[r2SCAN-D4//ωB97X-D3(BJ)] appearance of I⁺ from gaseous BBrI under electron impact (co-products: BBr + 2 e⁻) (remark: not checked against measurements): thermochemical threshold energy at 0 K = 12.78 eV
[r2SCAN-D4//ωB97X-D3(BJ)] NCO⁻ formation from Hf(NCO)2 by gas-phase DEA with loss of neutral Hf(NCO) (remark: not checked against measurements): thermochemical threshold energy at 0 K = 2.05 eV
[ωB97M-V//ωB97X-D3(BJ)] gas-phase dissociative electron attachment e⁻ + GeMe3(OPh) → GeMe2(OPh) + CH3⁻ (remark: not checked against measurements): thermochemical threshold energy at 0 K = 3.36 eV
[ωB97M-V//ωB97X-D3(BJ)] the gas-phase ion-pair formation e⁻ + Rh(allyl)3 → Rh(allyl)2⁺ + allyl⁻ + e⁻ (remark: not checked against measurements): thermochemical threshold energy at 0 K = 7.83 eV
[r2SCAN-D4//ωB97X-D3(BJ)] gas-phase dissociative electron attachment e⁻ + ZnCpMe → ZnMe⁻ + Cp (remark: not checked against measurements): thermochemical threshold energy at 0 K = 2.20 eV
[PBE0-D3(BJ)//ωB97X-D3(BJ)] gas-phase electron-impact dissociative ionization e + TaF(NH2) → Ta(NH2)⁺ + F + 2e (remark: not checked against measurements; a ground state's spin is unsure): thermochemical threshold energy at 0 K = 13.20 eV
[r2SCAN-D4//ωB97X-D3(BJ)] appearance of Cl⁺ from gaseous IrFCl under electron impact (co-products: IrF + 2 e⁻) (remark: not checked against measurements; includes a large, rough spin-orbit shift): thermochemical threshold energy at 0 K = 17.30 eV
[B2GP-PLYP-D3(BJ)//ωB97X-D3(BJ)] dissociative electron attachment to gas-phase B(CF3)Cl2 yielding Cl⁻ and B(CF3)Cl (remark: not checked against measurements): thermochemical threshold energy at 0 K = 1.66 eV
[PBE0-D3(BJ)//ωB97X-D3(BJ)] gas-phase Ru(CO)4⁺ production via e⁻ + Ru(CO)4(PF3) → Ru(CO)4⁺ + PF3 + 2e⁻ (remark: not checked against measurements): thermochemical threshold energy at 0 K = 8.98 eV
[PBE0-D3(BJ)//ωB97X-D3(BJ)] gas-phase dissociative ionization e⁻ + Ru(Me-amd)(CO)2 → Ru(Me-amd)(CO)⁺ + CO + 2 e⁻, Me-amd: N,N'-dimethylacetamidinato (remark: not checked against measurements): thermochemical threshold energy at 0 K = 8.87 eV
[PBE0-D3(BJ)//ωB97X-D3(BJ)] gas-phase CN⁺ production via e⁻ + CH2CN → CN⁺ + CH2 + 2e⁻, parent molecule: cyanomethyl radical (remark: not checked against measurements): thermochemical threshold energy at 0 K = 20.04 eV
[ωB97M-V//ωB97X-D3(BJ)] the gas-phase ion-pair formation e⁻ + MoOCl(OEt) → MoO(OEt)⁺ + Cl⁻ + e⁻ (remark: not checked against measurements): thermochemical threshold energy at 0 K = 8.29 eV
[PBE0-D3(BJ)//ωB97X-D3(BJ)] appearance of Br⁺ from gaseous CBr3 under electron impact (co-products: CBr2 + 2 e⁻) (remark: not checked against measurements): thermochemical threshold energy at 0 K = 14.27 eV
[ωB97M-V//ωB97X-D3(BJ)] gas-phase electron-impact dissociative ionization e + WCl4(NH2) → WCl3(NH2)⁺ + Cl + 2e (remark: not checked against measurements): thermochemical threshold energy at 0 K = 10.72 eV
[r2SCAN-D4//ωB97X-D3(BJ)] gas-phase dissociative electron attachment e⁻ + Ti(OMe)3 → Ti(OMe)2 + OCH3⁻ (remark: not checked against measurements): thermochemical threshold energy at 0 K = 3.17 eV
[CCSD(T)//ωB97X-D3(BJ)] the gas-phase dissociative ionization e⁻ + MoMeF4 → MoMeF3⁺ + F + 2 e⁻ (remark: not checked against measurements): thermochemical threshold energy at 0 K = 12.92 eV
[PBE0-D3(BJ)//ωB97X-D3(BJ)] gas-phase reaction of In(SH) with a free electron to produce In and the SH⁻ anion (remark: not checked against measurements): thermochemical threshold energy at 0 K = 1.00 eV
[ωB97M-V//ωB97X-D3(BJ)] gas-phase electron-impact dissociative ionization Rh(NH2)(OAc)2 + e⁻ → NH2⁺ + Rh(OAc)2 + 2e⁻ (remark: not checked against measurements): thermochemical threshold energy at 0 K = 12.84 eV
[B2GP-PLYP-D3(BJ)//ωB97X-D3(BJ)] the gas-phase dissociative electron attachment e⁻ + InHI → InH⁻ + I (remark: not checked against measurements): thermochemical threshold energy at 0 K = 1.41 eV
[ωB97M-V//ωB97X-D3(BJ)] appearance of H⁺ from gaseous MoH2F3 under electron impact (co-products: MoHF3 + 2 e⁻) (remark: not checked against measurements): thermochemical threshold energy at 0 K = 15.17 eV
[PBE0-D3(BJ)//ωB97X-D3(BJ)] dissociative ionization of gaseous Ru(CO) to Ru + CO⁺ + 2 e⁻ by electron impact (remark: not checked against measurements; an atom's spin-orbit lowering may be too small): thermochemical threshold energy at 0 K = 16.09 eV
[PBE0-D3(BJ)//ωB97X-D3(BJ)] gas-phase ion-pair formation e⁻ + ZrCl3(dmp) → ZrCl2(dmp)⁺ + Cl⁻ + e⁻, dmp: 3-dimethylaminopropyl (remark: not checked against measurements): thermochemical threshold energy at 0 K = 6.91 eV
[CCSD(T)//ωB97X-D3(BJ)] gas-phase dissociative electron attachment e⁻ + Ir(NMe2) → Ir⁻ + NMe2 (remark: not checked against measurements): thermochemical threshold energy at 0 K = 1.23 eV
[B2GP-PLYP-D3(BJ)//ωB97X-D3(BJ)] gas-phase dissociative electron attachment e⁻ + BH(OiPr) → BH⁻ + OiPr (remark: not checked against measurements): thermochemical threshold energy at 0 K = 5.15 eV
[PBE0-D3(BJ)//ωB97X-D3(BJ)] the gas-phase dissociative ionization e⁻ + W(CO)4(SMe2) → W(CO)4⁺ + Me2S + 2 e⁻ (remark: not checked against measurements): thermochemical threshold energy at 0 K = 10.00 eV
[CCSD(T)//ωB97X-D3(BJ)] H atom elimination from FSO3H upon gas-phase electron capture to leave the OSFO2⁻ anion, parent molecule: fluorosulfonic acid (remark: not checked against measurements): thermochemical threshold energy at 0 K = -0.55 eV
[B2GP-PLYP-D3(BJ)//ωB97X-D3(BJ)] the gas-phase ion-pair formation e⁻ + NbI2 → NbI⁺ + I⁻ + e⁻ (remark: not checked against measurements): thermochemical threshold energy at 0 K = 7.67 eV
[ωB97M-V//ωB97X-D3(BJ)] process e⁻ + SiCl2(NH2) → SiCl2⁻ + NH2 (DEA, gas phase) (remark: not checked against measurements): thermochemical threshold energy at 0 K = 1.54 eV
[CCSD(T)//ωB97X-D3(BJ)] the gas-phase dissociative ionization e⁻ + GeCl(NH2)3 → GeCl(NH2)2⁺ + NH2 + 2 e⁻ (remark: not checked against measurements): thermochemical threshold energy at 0 K = 10.57 eV
[CCSD(T)//ωB97X-D3(BJ)] appearance of Br⁺ from gaseous PtBr3 under electron impact (co-products: PtBr2 + 2 e⁻) (remark: not checked against measurements): thermochemical threshold energy at 0 K = 13.19 eV
[r2SCAN-D4//ωB97X-D3(BJ)] process e⁻ + CF3CF=CHF → CF3CCHF⁻ + F (DEA, gas phase), parent molecule: (Z)-1,2,3,3,3-pentafluoropropene (remark: not checked against measurements): thermochemical threshold energy at 0 K = 2.58 eV
[B2GP-PLYP-D3(BJ)//ωB97X-D3(BJ)] gas-phase electron-impact dissociative ionization e + CuCl(PH3) → Cu(PH3)⁺ + Cl + 2e (remark: not checked against measurements): thermochemical threshold energy at 0 K = 10.81 eV